{"formula": "CdF4", "sg": "C2/m", "xc": "r2SCAN+rVV10", "closest F–F contact distance [Å]": 1.42, "shortest Cd–F bond length [Å]": 2.24}